crystal, symmetry, functional, result
Be7 F1 Nb1 O9, "C2, monoclinic", r²SCAN, net magnetic moment 0.0 μB per atom
SnSeS, P-3m1, HSE, calculated least direct gap 1.64 eV
Cd1 Lu1 Na1 Te3, "Cmcm, orthorhombic", r²SCAN+rVV10, net magnetic moment 0.0 μB per atom
F6 Pb1 Zr1, "P2/c, monoclinic", r²SCAN, electronic permittivity 2.98
Be6 F30 Ge1 K8 Li6, "P3, trigonal", HSE, calculated least direct gap 8.80 eV
Mg1 Na1 O4 P1, "P21/c, monoclinic", r²SCAN, net magnetic moment 0.0 μB per atom
Li4 Si4 Y3, "Immm, orthorhombic", r²SCAN, volume 18 Å³ per atom
cubic Zn(CN)2, "P-43m, cubic", r²SCAN, largest coupling of a longitudinal thickness vibration 0.0 %; largest longitudinal piezoelectric strain coefficient 1.4 pC/N; largest longitudinal piezoelectric stress coefficient 0.02 C/m²; largest longitudinal piezoelectric voltage coefficient 54.4 mV m/N; hydrostatic piezoelectric coefficient 0.0 pC/N; largest piezoelectric shear coefficient 2.5 pC/N
Lu1 N6, "P63/m, hexagonal", r²SCAN, density 4.00 g/cm³; energy above competing phases 443 meV/atom; cohesive energy 4.88 eV/atom; states at Fermi level 0.32 per eV per atom
Zr2SiTe2, R-3m, r²SCAN+rVV10, density 6.05 g/cm³; energy above competing phases 98 meV/atom; cohesive energy 5.30 eV/atom; states at Fermi level 0.30 per eV per atom
Bi1 Ru1 Te1, "P21/c, monoclinic", r²SCAN, calculated band gap 0.4 eV
Nb4 Sb2 Ta1 Te2, "C2/m, monoclinic", "PBEsol, at 300 K with vibrations", volume at 300 K with vibrations by PBEsol 21.14 Å³ per atom
O4 Pb1 Te1, "C2/c, monoclinic", HSE, calculated least direct gap 3.30 eV; density 8.17 g/cm³; energy above competing phases -45 meV/atom
Cs2TeS2, Cmc21, HSE, calculated band gap 2.1 eV
P1 Zr3, "Pnma, orthorhombic", "PBEsol, Reuss's bound at 300 K", Reuss bulk modulus at 300 K by PBEsol 126.3 GPa
rock-salt InSe, -, "r²SCAN, for the best-conducting or the mean polarisation", photon energy at which transitions between bands give an ε2 of 1 for the best-conducting or the mean polarisation 2.31 eV; energy of the lowest plasmon for the best-conducting or the mean polarisation 1.91 eV